Compound	Space group	Theory	DOS at the Fermi level [per eV per atom]
BaCuS2	P4/nmm	r²SCAN	0.42
Ca2Ge2Sb	P4/mbm	r2SCAN+rVV10	0.22
Fe₂VAl	P4/mmm	r²SCAN	0.28
CoIn₂	P1̄	r²SCAN	0.48
Ba₄EuPt₃O₁₂	C2/m	r²SCAN	0.28
Sr₂FeReO₆	C2/m	r2SCAN+U	0.22
Sc₂Zr₃Zn₃	Immm	r²SCAN	0.71
Mo₃Rh₃Pt₂	Pmmm	r²SCAN	0.78
LaAg₂GaAl	P4/nmm	r²SCAN	0.59
Nb4C2BiS	P-6m2	r²SCAN	0.51
GdRu₃B₂	P6/mmm	r²SCAN	0.62
NbMn₄In	F4̄3m	r²SCAN	0.87
Ni₁₅Al₄Sb	P4/mmm	r²SCAN	0.53
Au₃In₂Ga₂	C2/m	r²SCAN	0.33
La4FeRu3As4O4	P-42m	r²SCAN	0.16
Y₆RhSb₂	P6̄2m	r2SCAN+rVV10	0.48